Calculated properties

According to RPBE ΔSCF on r²SCAN+rVV10 geometries, a surface Al atom (bonded to 6 Ni and 4 Al, and to Ni of the adsorbate; level with the adsorbate-free surface's top heavy atom) beside reacted Ni(CO)4 (split into C3NiO3 (on Al and Ni) and CO (on Ni)) on bare NiAl(110) (coverage 1.08 per nm²) (remark: its lab check passed, but had no case like this; other products may be lower) has a core-level Al 2p3/2 binding-energy shift (relative to the substrate's own line) of 0.01 eV.

According to LDA, monoclinic HfO₂ (P21/c) in which yttrium takes 12.5% of the metal sites by successively filling neighboring metal planes normal to the polar phase's c axis and is compensated by vacancies at 3.12% of the oxygen positions (stress-free, Hf28Y4O62 cell) (remark: not checked against measurements) has a mean optical permittivity of 4.86.

At the transition-state theory with Eckart tunneling on CCSD(T)//ωB97X-D3(BJ) level, the gas-phase protolysis IrF6 + HI → IrF5I + HF (remark: the same calculation in ωB97M-V missed its lab check on rates; overstated, as the saddle lies below the reactants; strong spin-orbit coupling is left out; its basis overbinds saddles with such heavy atoms, so the barrier is probably too low) shows a log10 of the rate constant in cm³ molecule⁻¹ s⁻¹ (100 °C, high-pressure limit) of -15.4, a log10 of the rate constant in cm³ molecule⁻¹ s⁻¹ (200 °C, high-pressure limit) of -14.6, a log10 of the rate constant in cm³ molecule⁻¹ s⁻¹ (300 °C, high-pressure limit) of -14.0 and a log10 of the rate constant in cm³ molecule⁻¹ s⁻¹ (400 °C, high-pressure limit) of -13.5.

At the rev-vdW-DF2 level, the reaction MoO(acac)2* → Mo(acac)2* + O* on Mo(110) (acac: acetylacetonate) shows a Mo-O distance in the transition state (breaking bond) of 2.92 Å, a magnitude of the transition state's imaginary frequency (rigid slab) of 220 cm-1, a net Bader charge on the adsorbate in the transition state of -3.30 e and a zero-point correction to the forward barrier of -0.05 eV.

At the LAK + Boltzmann transport with a constant mean free path level, Ti2Ni-type Hf₂Rh (r2SCAN structure) (remark: the same calculation in r2SCAN missed its lab check; the mean Hall coefficient's sign depends on the scattering that is assumed; may not be converged) shows an ordinary weak-field Hall coefficient at 295 K (negative if electron-like) of 0.226 ×10⁻¹⁰ m³/C.

According to r²SCAN + T-matrix and Boltzmann transport, the H interstitial in zinc-blende BN (neutral, 1 unpaired electron, 1e20 defects/cm³) (remark: this method missed its lab check; leaves out scattering by the defect's spin or reorientation) has a lattice thermal conductivity at 300 K (with only the defect's force-constant change, as if it had no mass) of 541 W/(m K).

According to rev-vdW-DF2, the reaction Rh(cyclo[CH2CH2CHCHCH2CHCHCH])(EtCp)* → Rh(EtCp)* + cyclo[CH2CH2CHCHCH2CHCHCH]* on Rh(111) (remark: DFT didn't follow the whole path) has a Rh-C distance in the transition state (breaking bond) of 2.46 Å, a magnitude of the transition state's imaginary frequency (rigid slab) of 82 cm-1, a net Bader charge on the adsorbate in the transition state of -0.32 e and a zero-point correction to the forward barrier of -0.02 eV.

At the transition-state theory on r²SCAN+rVV10 level, the reaction O-H* + MoCl5 → O-MoCl4* + HCl at a full inhibitor layer of butylphosphonic acid (bound by BuPO3H2 + OH* → PC4H10O3* + H2O; 5.6 per nm²), less one molecule per cell, on Cu₂O(100) with 5.6×10¹⁴ cm⁻² bridging OH (copper native oxide model) (1.43 nm² cell, gas at 10 Pa) (remark: not checked against measurements; a higher saddle may lie on the way; a surface atom is drawn up, over an unknown barrier; an unconfirmed saddle; its electronic state is in doubt; the adsorbed precursor is ionized, so this holds only at about one per cell; the reference layer relaxed to a lower form; with estimated vibrations) shows a Arrhenius activation energy of the reaction from the adsorbed state (400 °C) of 1.12 eV, a log10 of the prefactor of the reaction from the adsorbed state in s⁻¹ (400 °C) of 11.3 and a log10 of the rate constant of the reaction from the adsorbed state in s⁻¹ (400 °C) of 3.0.

According to rev-vdW-DF2//r²SCAN+rVV10, the reaction [C4H9O3P]H* + MoO2Cl2 → [C4H9O3P]MoO2Cl* + HCl at a full inhibitor layer of butylphosphonic acid (bound by BuPO3H2 + OH* → PC4H10O3* + H2O; 3.4 per nm²), less one molecule per cell, on amorphous MoO3 with 4.1 OH per nm² (a model of molybdenum's native oxide) (1.46 nm² cell) (remark: not checked against measurements; one patch of a glass that a learned potential made; the reference layer relaxed to a lower form) has a reaction energy (from the separated reactants to the adsorbed products) of -0.39 eV.

According to r2SCAN, an O vacancy near the interface of orthorhombic Hf0.5Zr0.5O2(100) on amorphous Al2O3 (0.0 Å into the amorphous Al2O3 from interface 1, at a site bonded to 2 Al + 1 Hf + 1 Zr) (remark: one site in one model; shallow levels aren't counted; a lower structure may be missing) has a stable charge with the Fermi level at the VBM of orthorhombic Hf0.5Zr0.5O2 of 2 e and a stable charge with the Fermi level at the CBM of orthorhombic Hf0.5Zr0.5O2 of 0.00 e.

At the transition-state theory on rev-vdW-DF2//r²SCAN+rVV10 level, dicarbonyl(methylcyclopentadienyl)(nitrosyl)molybdenum adsorbed on a full inhibitor layer of acetic acid (bound by AcOH → C2H3O2* + ½ H2; 5.6 per nm²), less one molecule per cell, on bare TiN(100) (1.78 nm² cell) (remark: not checked against measurements; its electronic state is in doubt; with estimated vibrations) shows a Arrhenius activation energy of molecular desorption (250 °C) of 0.99 eV, a log10 of the rate constant of molecular desorption in s⁻¹ (150 °C) of 8.7, a log10 of the rate constant of molecular desorption in s⁻¹ (250 °C) of 10.9 and a log10 of the rate constant of molecular desorption in s⁻¹ (350 °C) of 12.5.

At the r2SCAN level, an O atom (of a hydroxyl; neighbours Ga at 1.89 Å (which has 4 O), Zn at 1.97 Å (4 O); H at 0.966 Å; 0.97 Å from the defect) at an O vacancy holding two H (charge +2; as one H on metal and a hydroxyl; the missing O was bonded to 2 Ga and 1 Zn; nearest metals Ga at 1.7 Å, Ga at 1.9 Å, In at 4.0 Å, Ga at 4.0 Å and Zn at 4.2 Å) in low-density a-InGaZnO₄ (ρ = 5.24 g/cm³) (remark: such values missed their lab check; a learned potential made the glass) shows a quadrupole coupling C_Q of ¹⁷O of 7.70 MHz and a field-gradient asymmetry η of 0.75.

At the ωB97M-V//ωB97X-D3(BJ) level, the gas-phase dissociation InMe2(SMe)⁺ → InMe(SMe)⁺ + CH3 (remark: not checked against measurements) shows a dissociation energy at 0 K of 0.99 eV.

According to r²SCAN+rVV10, perovskite BaSnO3 ((001) film at -3% biaxial strain, space group I4/mcm) (remark: not checked against measurements) has an effective coordination number of Sn of 5.9, a largest displacement of Sn from its ideal site of 0.00 Å and a largest displacement of O from its ideal site of 0.18 Å.

At the PBEsol ΔSCF on HSE06 geometries level, an Al atom (bonded to 4 O at 1.80 to 2.14 Å and 1 C at 2.06 Å; 1.1 Å into the amorphous Al2O3 from the interface at the C face (000-1) of 4H-SiC) in a stack of Al2O3 on 4H-SiC(0001) (remark: atoms' shifts narrowly missed their lab check; one small model of the interface; the frozen core made Al's shifts 12% off in test molecules) shows a core-level Al 2p binding-energy shift (relative to the mean line inside the amorphous Al2O3) of -0.58 eV, an initial-state part of the Al 2p shift (relative to the mean line inside the amorphous Al2O3) of -0.05 eV and a final-state (screening) part of the Al 2p shift (relative to the mean line inside the amorphous Al2O3) of -0.53 eV.

At the optB88-vdW//r²SCAN+rVV10 level, bis(ethylcyclopentadienyl)ruthenium adsorbed on a full inhibitor layer of butyl(dimethylamino)dimethylsilane (bound by SiMe2(nBu)(NMe2) + H* → SiC6H15* + C2H7N; 0.7 per nm²) on methylated amorphous SiO₂ with 2.8 Si-CH₃/nm² and 1.4 OH/nm² (model of SiOCH) (1.45 nm² cell) (remark: not checked against measurements; one patch of a glass that a learned potential made; the slab may have a lower form) shows a molecular adsorption energy (negative if bound) of -0.90 eV.